Calculated properties

HSE06 on r²SCAN geometries run on a-InGaZnO₄, O atom (bonded to 1 In, 1 Ga and 2 Zn; 3.64 Å from the defect) at an O vacancy holding one H (charge +1; as H on metal; the missing O was bonded to 1 In, 1 Ga and 2 Zn; nearest metals Ga at 2.0 Å, Zn at 2.2 Å, Zn at 2.4 Å, In at 3.0 Å and Ga at 3.1 Å) (remark: such values missed their lab check; a learned potential made the glass) finished: ¹⁷O NMR quadrupolar coupling parameter C_Q = 3.19 MHz